DFT results

Q: What does r²SCAN+rVV10 give for the (10-10) surface of Na2LiP (space group P63/mmc)?
A: The specific surface energy is 0.5 J m-2.

Q: What does r²SCAN give for NiRh₄Si₂(0001) surface (space group R3̄m, no. 166)?
A: The specific surface energy is 1.9 J m-2.

Q: What does r²SCAN give for KAlH₄(101) surface (space group P4/mmm, no. 123) (remark: perhaps lowered by a distortion)?
A: The specific surface energy is 0.2 J m-2.

Task: estimate the r²SCAN result for MnCoSi₂(120) surface (space group P2₁, no. 4).
Answer: specific surface energy 1.9 J m-2

Q: What does r²SCAN give for MnSc₂Se₂S₂(211) surface (space group Imma, no. 74)?
A: The specific surface energy is 0.7 J m-2.

Task: estimate the r²SCAN result for the (210) surface of Ca3SbN (space group Pm-3m).
Answer: specific surface energy 1.1 J m-2

Task: estimate the r²SCAN result for TiVGeC(101̄2) surface (space group P3̄m1, no. 164).
Answer: specific surface energy 2.2 J m-2

Task: estimate the GGA-PBEsol result for Ti₄Cr₂Ge₅(001) surface (space group Ibam, no. 72) (non-spin-polarized).
Answer: specific surface energy 1.8 J m-2